r²SCAN predicts that orthorhombic PtSi₂ [Cmce, orthorhombic] (nonmagnetic calculation) has an atomic volume of 16 A^3/atom.
HSE06 predicts that rhombohedral Cs₂In₂O₃ [R32, rhombohedral] has a calculated E_gap of 2.3 eV.
r2SCAN+U gives monoclinic ZnFeO(PO₄) [Cc, monoclinic] an enthalpy of formation of -2.1 eV per atom.
Boltzmann equation in PET-MAD, on a structure that the potential relaxed and DFT didn't gives tetragonal SrTiPd₂Sb₂ [I4̄2d, tetragonal] (temperature: 300) an off-diagonal share of the lattice thermal conductivity at 300 K in an MLIP-based BTE calculation of 33.00 %, a relative contribution of four-phonon processes to the scattering of heat-carrying modes at 300 K, from the Boltzmann transport equation with a machine-learned potential of 11.0 %, a MFP below which phonons contribute 50% of κ_lat at 300 K (ML potential, BTE) of 4.4 nm, a BTE-calculated a-axis lattice thermal conductivity κ_L at T = 300 K using a machine learning potential (MLP) of 0.62 W/(m·K), a lattice thermal conductivity along the b axis at 300 K from the Boltzmann transport equation with a machine-learning potential of 0.62 W/(m·K) and a lattice thermal conductivity κ_L in the c direction at 300 K from the phonon BTE with a machine learning interatomic potential of 0.75 W/(m·K).
r²SCAN predicts that BaIn2O3 [P6322] has a mean O 1s core-level shift due to screening of 1.00 eV.
HSEsol predicts that rhombohedral Ba₈Hf₃Zr₅O₂₄ [R3̄m, rhombohedral] has a calculated E_gap of 4.8 eV.
r²SCAN gives the (210) surface of pyrochlore Bi2Sn2O7 [Fd-3m] (remark: may be polar) a specific surface energy of 1.2 J m-2.
PBEsol predicts that cubic LiPd₂As [Fm3̄m, cubic] has a K_0 of 127 GPa.
r²SCAN gives trigonal BaAgCuSiTe₄ [P3₁, trigonal] an enthalpy of formation of -0.6 eV per atom.
HSE06 predicts that monoclinic Pr(SH)₂Br [P2₁/m, monoclinic] (remark: 4f levels left out) has a calculated E_gap of 3.5 eV.
HSE06, of the electrons alone, at long wavelengths gives orthorhombic LiLu₂O₂(BO₃) [Pbam, orthorhombic] an optical refractive index of 1.792 and an optical anisotropy Δn of 0.005.
r2SCAN+rVV10 gives tetragonal Ag₂HgSiTe₄ [I4̄2m, tetragonal] a net magnetization of 0.0 μB per atom.
r²SCAN predicts that monoclinic LaTaO₄ (temperature: 600) has a c-axis lattice thermal conductivity at 600 K from the Boltzmann transport equation with r2SCAN of 2.52 W/(m·K).
Boltzmann equation in PET-MAD, on a structure that the potential relaxed and DFT didn't predicts that monoclinic Cs₅KTi₂O₇ [P2₁, monoclinic] (temperature: 300) has an off-diagonal share of the lattice thermal conductivity at 300 K in an MLIP-based BTE calculation of 51.44 %, a relative contribution of four-phonon processes to the scattering of heat-carrying modes at 300 K, from the Boltzmann transport equation with a machine-learned potential of 17.7 %, a MFP below which phonons contribute 50% of κ_lat at 300 K (ML potential, BTE) of 5.6 nm, a BTE-calculated a-axis lattice thermal conductivity κ_L at T = 300 K using a machine learning potential (MLP) of 0.47 W/(m·K), a lattice thermal conductivity along the b axis at 300 K from the Boltzmann transport equation with a machine-learning potential of 0.50 W/(m·K) and a lattice thermal conductivity κ_L in the c direction at 300 K from the phonon BTE with a machine learning interatomic potential of 0.42 W/(m·K).
r2SCAN+rVV10 predicts that the (011) triclinic Sn₄SiTe₅ surface [P1, triclinic] has a specific surface energy of 0.4 J m-2.
HSE06 predicts that monoclinic HfTiNb₄O₈N₄ [Pc, monoclinic] has a calculated E_gap of 3.0 eV.
HSE06 predicts that Ba2CrOsO6 [Fm-3m] has a calculated smallest direct gap of 3.08 eV.
r²SCAN gives hexagonal ScTi₂ [P6/mmm, hexagonal] a maximum on-site magnetic moment of 0.64 μB, a magnetization of 0.00 T, a magnitude of the spin polarisation of the Fermi-level density of states of 0.00 % and an E(lowest non-FM order) − E(FM) of -28 meV per magnetic atom.
spin-polarised G0W0 from r2SCAN gives rhombohedral FeRhO₃ [R3c, rhombohedral] (start: r²SCAN) a lowest empty d level relative to the conduction band minimum (G0W0 on top of r²SCAN) of 0.00 eV.
r2SCAN+U gives FeTa2O6 [P42/mnm] a net magnetization of 0.0 μB per atom.
PBEsol predicts that rhombohedral SrNi₂As [R3̄m, rhombohedral] has a theoretical density of 6.36 g/cm3, a decomposition energy (negative if stable) of 104 meV/atom and a N(E_F) of 0.60 per eV per atom.
HSEsol predicts that triclinic MgCd₃Si₄P₈ [P1, triclinic] has an enthalpy of formation of -0.3 eV per atom.
BSE on r2SCAN predicts that triclinic (NOF₂)(BF₄) [P1, triclinic] has a X-ray linear dichroism (XLD) at the oxygen K edge of 15.60 Mb and an E_CBM − E_peak for the first O K-edge XANES peak (BSE) of 7.7 eV.
HSE06 gives monoclinic ThHfZr₄Ge₂O₁₆ [P2, monoclinic] (temperature: 300) a phonon thermal conductivity in the direction of highest conductivity at 300 K from HSE06 Boltzmann transport calculations of 2.64 W/(m·K), a HSE06-BTE average κ_lat at 300 K with no isotope scattering of 2.20 W/(m·K), a Γ_4ph/Γ_total of heat-carrying modes (300 K, BTE, HSE06) of 13.6 %, a Λ at κ_cum/κ_L = 0.5 (HSE06 phonon BTE, 300 K) of 4.0 nm, a κ_L along a at 300 K (HSE06, BTE) of 2.64 W/(m·K) and a bb component of the lattice thermal conductivity tensor at 300 K (BTE with HSE06 force constants) of 2.37 W/(m·K).